HSEsol gives a (100)-oriented Rh3Cu7 surface (C2/m) (d_slab = 12.9 Å) a workfunction of 4.5 eV.
GGA-PBEsol predicts that a slab model of the (001) surface of Sc2GaSn3 (ca. 8 Å thick, in the ordered crystal's own setting, outermost Sn sites occupied by Al) has a workfunction of 3.6 eV.
HSE06 hybrid DFT predicts that the (001) surface of WPt8 (I4/mmm) (5.8 Å film) has a workfunction of 5.3 eV.
r2SCAN meta-GGA gives Ga substituting for Ti in a sheet of HfTiSSe3 (1 in 6) a workfunction of 6.1 eV.
GGA-PBEsol predicts that a (010)-oriented Sc3SiTe2 surface (C2/m) (d_slab = 18.0 Å) has a workfunction of 3.8 eV.
SOGGA gives a (010)-oriented In5Se surface (Cm) (d_slab = 7.7 Å) (remark: doubtful: the cells may differ in a second way, such as a distortion that only some of them made, so their differences needn't come from the stated change) a workfunction of 4.0 eV.
r2SCAN+SOC predicts that the (10-10) surface of PdPtSb2 (P-3m1) (10.7 Å film) has a workfunction of 4.7 eV.
r2SCAN+SOC predicts that a (110)-oriented Ca3Mg4La surface (P4/mmm) (d_slab = 11.1 Å) has a workfunction of 3.1 eV.
GGA-PBEsol predicts that the (110) surface of PtNi2CuAl2 (P4mm) (6.2 Å film) has a workfunction of 5.0 eV.
PBEsol+SOC gives a (10-10)-oriented PdNi5 surface (P-62m) (d_slab = 7.5 Å) a workfunction of 4.6 eV.
HSE06 hybrid DFT gives the (100) surface of Sc5GeTe4 (I4/m) (4.6 Å film) a workfunction of 3.5 eV.
HSE06 hybrid DFT gives the (0001) surface of TaRh3 (R-3m) (4.4 Å film) a workfunction of 4.8 eV.
GGA-PBEsol gives a (010)-oriented Mg2TaN3 surface (C2/m) (d_slab = 4.6 Å) a workfunction of 4.7 eV.
r2SCAN meta-GGA gives a (101)-oriented ZrNb4Mn5 surface (P4/mmm) (d_slab = 11.9 Å) a workfunction of 3.8 eV.
GGA-PBEsol gives a (001) film of PdNi (about 9 Å thick ({311} on the underlying cubic axes)) a workfunction of 5.0 eV.
HSE06 hybrid DFT predicts that the (001) surface of La4Ir2Rh (C2/m) (12.6 Å film) has a workfunction of 2.7 eV.
HSE06 hybrid DFT predicts that a (100)-oriented SrY4Se5 surface (C2/m) (d_slab = 11.8 Å) has a workfunction of 3.2 eV.
HSEsol predicts that a (110)-oriented Ca3MgIn4 surface (P4/mmm) (d_slab = 13.1 Å) (remark: doubtful: the cell's symmetry or starting geometry may have kept it from a lower structure) has a workfunction of 3.4 eV.
GGA-PBEsol gives the (10-10) surface of Ti2AlN (P63/mmc) (7.7 Å film) a workfunction of 4.0 eV.
BEEF-vdW gives a (110)-oriented Ca2Zn3Ge surface (Pmc21) (d_slab = 7.6 Å) a workfunction of 4.3 eV.
GGA-PBEsol gives the (010) surface of Ta3W2Mo3 (Immm) (6.7 Å film) a workfunction of 4.8 eV.
r2SCAN+SOC gives the (110) surface of MgZr (P4/nmm) (10.8 Å film) a workfunction of 3.5 eV.
GGA-PBEsol predicts that a slab model of the (110) surface of CaNbRh2 (ca. 9 Å thick, in the ordered crystal's own setting, outermost Ca sites occupied by Li) has a workfunction of 4.1 eV.
r2SCAN meta-GGA predicts that a (110)-oriented CaAuGa surface (C2/m) (d_slab = 7.8 Å) has a workfunction of 4.3 eV.
DFT-LDA gives Sb substituting for Te (site 3 of 4) in a sheet of Hf5Se6Te4 (1 in 8) a workfunction of 5.3 eV.
HSE03 predicts that a (101)-oriented tetragonal triuranium silicide surface (d_slab = 4.8 Å) has a workfunction of 3.6 eV.
DFT-LDA gives a (101)-oriented BaAlSiF surface (P4/nmm) (d_slab = 11.5 Å) a workfunction of 4.0 eV.
r2SCAN meta-GGA predicts that the (101) surface of NiAu (P4/nmm) (10.4 Å film) has a workfunction of 4.8 eV.
vdW-DF2 predicts that a (110)-oriented FeNiZn2 surface (P4/mmm) (d_slab = 7.4 Å) has a workfunction of 4.8 eV.
r2SCAN meta-GGA gives the (110) surface of CoNi3Si4 (Pmc21) (8.5 Å film) a workfunction of 4.7 eV.
r2SCAN meta-GGA predicts that a (11-20)-oriented Co3Cu4 surface (R3m) (d_slab = 3.7 Å) has a workfunction of 4.4 eV.
r2SCAN meta-GGA predicts that a (110)-oriented Nb5S2 surface (I4/mmm) (d_slab = 7.1 Å) has a workfunction of 4.1 eV.